{"formula": "Y₆AsPSb₄", "sg": "Cmmm", "xc": "WC", "remark": "doubtful: it includes the strain energy of another functional's geometry", "ΔE_mix vs. I4/mmm Y₃PSb₂ and I4/mmm Y₃AsSb₂ [meV per atom]": 0.801}